First-principles data

a fit to the RPA's screening (on r2SCAN's bands) run on Cs₂Sn₂O₃ (cesium tin oxide) (space group Pm3̄m) finished: inverse screening radius = 1.18 Å⁻¹
r2SCAN, from the optical spectrum run on Sr-Tl compound SrTl₂ (space group P6₃/mmc) finished: plasma frequency of the Drude term = 2.65 eV
HSE06 hybrid DFT run on TlRhSe₂ (thallium rhodium selenide) (space group R3̄m) finished: calculated electronic band gap = 0.00 eV
r2SCAN+rVV10 run on NaBa₄Sb₃O (space group I4/mcm) finished: cell volume per atom = 34.6 Å^3/atom
r2SCAN+rVV10 run on KPbLaCl₆ (potassium lead lanthanum chloride) (space group P6̄) finished: density ρ = 4.35 g/cc, E_compound − E_competing phases = -5 meV/atom, crystal binding energy relative to isolated atoms = 4.09 eV atom⁻¹
r2SCAN meta-GGA run on Li₃Lu(BO₃)₂ (space group P3̄) finished: formation enthalpy = -2.77 eV atom⁻¹
r2SCAN meta-GGA run on NaCl-type NdS finished: density ρ = 6.15 g/cc, E_compound − E_competing phases = -92 meV/atom, DOS at E_F = 0.45 per eV per atom; vs measured: density 6.36 g/cm³ (cubic)
an independent-particle absorption spectrum (r2SCAN+rVV10, shifted to HSE06's gap) run on LiICl₂ (space group R3̄m) finished: high-frequency dielectric constant ε_∞ in the independent-particle approximation = 4.03, polarization anisotropy of the absorption onset = 1.96 eV, calculated absorption onset relative to the band gap = 1.13 eV